compound & symmetry & case & method & remark & result \\
\hline
δ-GeS2 & - & Ga on the Ge site & r2SCAN+rVV10 with HSE06 band edges & further charges may be stable & number of unpaired spins in charge state 0 1; number of unpaired spins in charge state -1 0.00 \\
Li5TaO5 & C2/m, no. 12 & C on the O site, crystallographic site 2d, (x, y, z) = (0, 0.5, 0.5) & r2SCAN with HSE06 band edges & further charges may be stable & number of unpaired spins in charge state +4 0.00; number of unpaired spins in charge state +2 0.00; number of unpaired spins in charge state +1 1; number of unpaired spins in charge state -1 1; number of unpaired spins in charge state -2 0.00 \\
Ga2TeS2 & Cc, no. 9 & N on the Te site & r2SCAN+rVV10 with HSE06 band edges & further charges may be stable & number of unpaired spins in charge state 0 1; number of unpaired spins in charge state -1 0.00 \\
BaMo3O10 & P21/c, no. 14 & F on the O site, Wyckoff position 4e at (0.43, 0.64, 0.92) & r2SCAN with HSE06 band edges & further charges may be stable & number of unpaired spins in charge state +1 0.00; number of unpaired spins in charge state 0 1 \\
ZnGa2GeN4 & I-42m, no. 121 & missing Ga atom & r2SCAN with HSE06 band edges & - & number of unpaired spins in charge state +3 0.00; number of unpaired spins in charge state +2 1; number of unpaired spins in charge state +1 0.00; number of unpaired spins in charge state 0 3; number of unpaired spins in charge state -1 2; number of unpaired spins in charge state -2 1 \\
GaAl2N3 & Cm & N on Al's site, site 2a at 0.67 0 0.33 & r2SCAN with HSE06 band edges & further charges may be stable & number of unpaired spins in charge state +2 0.00; number of unpaired spins in charge state +1 1; number of unpaired spins in charge state 0 0.00; number of unpaired spins in charge state -1 1; number of unpaired spins in charge state -2 0.00 \\
K2ZrGe2O7 & C2/c & Al on Ge's site & r2SCAN with HSE06 band edges & further charges may be stable & number of unpaired spins in charge state 0 1; number of unpaired spins in charge state -1 0.00 \\
CaCuP & P63/mmc & Co on Cu's site & r2SCAN with HSE06 band edges & further charges may be stable & number of unpaired spins in charge state -1 1 \\